{"compound": "(101)-oriented alpha-cristobalite SiO₂ with a silanol number of 4.9 OH/nm2 (all single silanols)", "system": "reaction B-O-H* + TiCl4 → B-O-TiCl3* + HCl (next cycle's ligand exchange; following O-H* + BCl3 → O-BCl2* + HCl and then O-BCl2* + H2O → O-BCl(OH)* + HCl and then O-BCl(OH)* + H2O → O-B(OH)2* + HCl; the grafted B is bonded to one O of the surface), 1.63 nm² surface cell", "method": "r2SCAN+rVV10", "remark": "this method missed its lab check on barriers", "barrier height ΔE‡ referenced to the adsorbed reactant state [eV]": 0.88, "ETS relative to the separated reactants [eV]": 0.17, "reverse activation barrier Ea,r with respect to the adsorbed products [eV]": 0.30, "largest energy rise from any state to any later state along the reaction coordinate, including product desorption [eV]": 0.97}